According to r2SCAN+rVV10, HfSiS (P4/nmm) has a net moment of 0.00 μB/atom.

According to DD-r2SCANH with spin-orbit coupling, Ag2VO2(AsO4) (P-1) has an excess of the least direct gap over the band gap by DD-r2SCANH of 0.04 eV.

At the G0W0 with spin-orbit coupling level, Rb3TlAu6Se5 (P-62c) shows a calculated band gap of 2.55 eV.

According to the study of doping limits (r2SCAN+rVV10, against HSE06's band edges), AgBi3S5 (C2/m) has a n-type doping limit below the conduction-band bottom of 0.42 eV and a p-type doping limit above the valence-band top of 0.36 eV.

At the DFT-r2SCAN level, a neutral germanium vacancy defect in Gd2Ge2O7 (P1) shows a change of the net moment by a vacancy of 0.00 μB.

According to r2SCAN+D4, GeTe (Pnma) has a barrier to sliding of 3.16 meV/Å² and a barrier to sliding, at the harder gap if there are two of 3.16 meV/Å².

At the DD-r2SCANH with spin-orbit coupling level, TiAs2O7 (C2/c) shows an excess of the least direct gap over the band gap by DD-r2SCANH of 0.22 eV.

According to DFT-r2SCAN, the Zr2CoCuSn2(110) surface (I-42d) (remark: on (110), C next to Co and Zr, H to Co) has a barrier to splitting gaseous CH4 in r2SCAN of 0.074 eV, a barrier to splitting adsorbed CH4 in r2SCAN of 0.40 eV and a transition-state energy for splitting CH4 in r2SCAN of 0.07 eV.